Calculated properties

## *Mo(C₂H₅)F₂ → *Mo(C₂H₅)F + *F over Mo(110)
r²SCAN+rVV10//rev-vdW-DF2 results
remark: the same calculation in rev-vdW-DF2 missed its lab check; the saddle has no imaginary mode on a rigid slab
forward barrier Ea,fwd, referenced to the adsorbed reactant: 0.44 eV

## Si₂H₆* → SiH₃SiH₂* + H* on the Si-terminated C54-TiSi₂(111) surface
rev-vdW-DF2 results
remark: this method missed its lab check
forward barrier Ea,fwd, referenced to the adsorbed reactant: 0.05 eV
transition-state energy relative to the gas-phase reactant: -0.53 eV

## *CH₃C(C)CH₃ → *CH₃C(C)CH₂ + *H over Rh(111)
RPBE//rev-vdW-DF2 results
forward barrier Ea,fwd, referenced to the adsorbed reactant: 0.86 eV

## the reaction CH3C(C)C(CH2)O* → CH3C(C)C(CH)O* + H* on Ru(0001)
rev-vdW-DF2 results
remark: this method missed its lab check
forward barrier Ea,fwd, referenced to the adsorbed reactant: 0.76 eV

## dissociation of adsorbed Al(CH₃)₃ into adsorbed Al(CH₃)₂ and CH₃ on Al-terminated θ-CuAl₂(001) with 1.6 preadsorbed acetylacetonate ligands per nm², 1.83 nm² cell, acac: acetylacetonate
r²SCAN+rVV10//rev-vdW-DF2 results
remark: the same calculation in rev-vdW-DF2 missed its lab check on clean surfaces' barriers; the surface itself rearranges
forward barrier Ea,fwd, referenced to the adsorbed reactant: 0.29 eV

## decomposition BBB* → B2* + B* over MnP-structured RhSi (011), Si termination, axes b < a < c
RPBE//rev-vdW-DF2 results
forward barrier Ea,fwd, referenced to the adsorbed reactant: 0.98 eV

## reaction Ru(Me-amd)(CO)* → Ru(CO)* + Me-amd* on Ru/Si-terminated CsCl-type RuSi(110), Me-amd: N,N'-dimethylacetamidinate
optB88-vdW//rev-vdW-DF2 results
remark: the same calculation in rev-vdW-DF2 missed its lab check
forward barrier Ea,fwd, referenced to the adsorbed reactant: 0.79 eV

## AlClI₂* → AlI₂* + Cl* on Al/Ir-terminated IrAl(110)
r²SCAN+rVV10//rev-vdW-DF2 results
remark: the same calculation in rev-vdW-DF2 missed its lab check; further bonds break past the saddle
forward barrier Ea,fwd, referenced to the adsorbed reactant: 0.85 eV
transition-state energy relative to the gas-phase reactant: -2.70 eV

## PH(a) → H(a) + P(a) dissociation step on the Ir(111) facet
RPBE//rev-vdW-DF2 results
remark: the saddle is mainly another motion than the bond's breaking
forward barrier Ea,fwd, referenced to the adsorbed reactant: 0.42 eV

## reaction Al(CH3CH(CH2)CH3)2(dmap)* → Al(CH3CH(CH2)CH3)2* + dmap* on Al/Ni-terminated NiAl(110), dmap: 1-dimethylamino-2-propoxide
optB88-vdW//rev-vdW-DF2 results
remark: the same calculation in rev-vdW-DF2 missed its lab check; only an estimate, as no saddle converged
forward barrier Ea,fwd, referenced to the adsorbed reactant: 0.85 eV
transition-state energy relative to the gas-phase reactant: -1.18 eV

## the reaction AlH(iPr-amd)* → Al(iPr-amd)* + H* on Cu(111), iPr-amd: N,N'-diisopropylacetamidinate
RPBE//rev-vdW-DF2 results
forward barrier Ea,fwd, referenced to the adsorbed reactant: 0.11 eV

## surface reaction Ru(CH₃C(CH₂)CH₃)F₄(ads) → RuF₄(ads) + CH₃C(CH₂)CH₃(ads) on Al-terminated RuAl(100)
RPBE//rev-vdW-DF2 results
remark: only an estimate, as no saddle converged
forward barrier Ea,fwd, referenced to the adsorbed reactant: 0.67 eV

## F atom transfer from adsorbed SiFI₂ to the Si-terminated NiSi₂(111) surface, leaving SiI₂*
RPBE//rev-vdW-DF2 results
remark: a reactant or product has no intact minimum
forward barrier Ea,fwd, referenced to the adsorbed reactant: 1.10 eV

## reaction Ni(dmap)* → Ni(CH3N(CH3)CH2C(CH3)O)* + H* on Ni-terminated δ-Ni2Si(100) (axes b < a < c), dmap: 1-dimethylamino-2-propoxide
optB88-vdW//rev-vdW-DF2 results
remark: the same calculation in rev-vdW-DF2 missed its lab check
forward barrier Ea,fwd, referenced to the adsorbed reactant: 0.89 eV

## the reaction AlH3Cl* → AlH2Cl* + H* on Al/Rh-terminated RhAl(110)
RPBE//rev-vdW-DF2 results
forward barrier Ea,fwd, referenced to the adsorbed reactant: 0.06 eV

## SiClI₃* → SiClI₂* + I* on Ni/Si-terminated NiSi(111)
RPBE//rev-vdW-DF2 results
remark: the saddle is mainly another motion than the bond's breaking; the reactant is unbound in this method, so this means little
forward barrier Ea,fwd, referenced to the adsorbed reactant: 0.27 eV

## reaction Ti(C₂H₅)I₃* → TiI₃* + C₂H₅* on Al-terminated γ-TiAl(110)
optB88-vdW//rev-vdW-DF2 results
remark: the same calculation in rev-vdW-DF2 missed its lab check
forward barrier Ea,fwd, referenced to the adsorbed reactant: 0.46 eV

## the reaction TiNI* → TiI* + N* on N/Ti-terminated TiN(100)
r²SCAN+rVV10//rev-vdW-DF2 results
remark: the same calculation in rev-vdW-DF2 missed its lab check
forward barrier Ea,fwd, referenced to the adsorbed reactant: 3.30 eV

## bond scission in SiH₃Cl* yielding SiH₂Cl* + H* on Si-terminated CoSi₂(111) after adsorption of an additional 16.1 Si atoms nm⁻², in-plane cell area 1.12 nm²
rev-vdW-DF2 results
remark: this method missed its lab check on clean surfaces' barriers; DFT didn't follow the whole path
forward barrier Ea,fwd, referenced to the adsorbed reactant: 0.58 eV
Ea of the reverse step, with the products adsorbed apart as the reference: 1.44 eV
transition-state energy relative to the gas-phase reactant: 0.31 eV

## H atom transfer from adsorbed N(CH₃)₂ to the Al-terminated Al₃Ta(110) surface, leaving CH₃NCH₂*
r²SCAN+rVV10//rev-vdW-DF2 results
remark: the same calculation in rev-vdW-DF2 missed its lab check
forward barrier Ea,fwd, referenced to the adsorbed reactant: 1.51 eV

## reaction cyclo[CH(Si)CHCHCHCH]* → (Cp)* + Si* on Sc/Si-terminated ScSi(010) (axes c < a < b)
r²SCAN+rVV10//rev-vdW-DF2 results
remark: the same calculation in rev-vdW-DF2 missed its lab check; the saddle has no imaginary mode on a rigid slab
forward barrier Ea,fwd, referenced to the adsorbed reactant: 0.25 eV

## reaction CH2NH* → CH2N* + H* on Si-terminated ZrSi2(021) (axes c < a < b)
RPBE//rev-vdW-DF2 results
forward barrier Ea,fwd, referenced to the adsorbed reactant: 1.27 eV
transition-state energy relative to the gas-phase reactant: 0.10 eV

## Br atom transfer from adsorbed SiH₃Br to the Si-terminated Mo₅Si₃(110) surface, leaving SiH₃*
optB88-vdW//rev-vdW-DF2 results
remark: the same calculation in rev-vdW-DF2 missed its lab check; the barrier may be too low, as DFT didn't follow the whole path; it probably has a faster way to split
forward barrier Ea,fwd, referenced to the adsorbed reactant: 0.49 eV
transition-state energy relative to the gas-phase reactant: -0.74 eV

## the reaction Nb(CH3)* → Nb* + CH3* on Si-terminated NbSi2(10-12)
r²SCAN+rVV10//rev-vdW-DF2 results
remark: the same calculation in rev-vdW-DF2 missed its lab check; the saddle has no imaginary mode on a rigid slab; an earlier saddle may be higher; the saddle is mainly another motion than the bond's breaking
forward barrier Ea,fwd, referenced to the adsorbed reactant: 0.63 eV

## the reaction HCOO* → CO2* + H* on Co(0001)
rev-vdW-DF2 results
remark: this method missed its lab check
forward barrier Ea,fwd, referenced to the adsorbed reactant: 0.87 eV

## reaction Ta((CH3)3CN)* → Ta(CH3C(CH2)(CH3)N)* + H* on Si-terminated TaSi2(10-12)
RPBE//rev-vdW-DF2 results
remark: the barrier may be too low, as DFT didn't follow the whole path
forward barrier Ea,fwd, referenced to the adsorbed reactant: 1.00 eV

## the reaction SiHCl* → SiCl* + H* on Si-terminated HfSi(210) (axes b < c < a)
rev-vdW-DF2 results
remark: this method missed its lab check
forward barrier Ea,fwd, referenced to the adsorbed reactant: 0.45 eV

## the reaction SiH4* → SiH3* + H* on Si-terminated tetragonal MoSi2(112) precovered with 12.1 O per nm², 1.24 nm² cell
r²SCAN+rVV10//rev-vdW-DF2 results
remark: the same calculation in rev-vdW-DF2 missed its lab check on clean surfaces' barriers; the surface itself rearranges; the layer has a lower arrangement that the search missed; the barrier may be too high, as the path starts above the reactants' lowest state; the layer rearranges into a higher form than its reference, and a lower one may exist; may include a further rebuilding of the surface
forward barrier Ea,fwd, referenced to the adsorbed reactant: 0.88 eV
Ea of the reverse step, with the products adsorbed apart as the reference: 1.44 eV

## reaction CoCp(CO)2* → Co(cyclo[CCHCHCHCH])(CO)2* + H* on Co/Si-terminated CoSi(100)
RPBE//rev-vdW-DF2 results
forward barrier Ea,fwd, referenced to the adsorbed reactant: 0.34 eV
transition-state energy relative to the gas-phase reactant: -0.45 eV

## Al(CH₃)Cl₂* → Al(CH₃)Cl* + Cl* on Al/Sc-terminated Al₃Sc(111)
r²SCAN+rVV10//rev-vdW-DF2 results
remark: the same calculation in rev-vdW-DF2 missed its lab check
forward barrier Ea,fwd, referenced to the adsorbed reactant: 0.09 eV
transition-state energy relative to the gas-phase reactant: -1.67 eV

## dissociation of adsorbed SiCl₂I into adsorbed SiCl₂ and an adsorbed I atom on Si-terminated IrSi(011) (axes b < a < c)
rev-vdW-DF2 results
remark: this method missed its lab check
forward barrier Ea,fwd, referenced to the adsorbed reactant: 0.17 eV

## reaction HI* → H* + I* on N-terminated ε-TaN(10-11)
RPBE//rev-vdW-DF2 results
forward barrier Ea,fwd, referenced to the adsorbed reactant: 0.26 eV
transition-state energy relative to the gas-phase reactant: -0.25 eV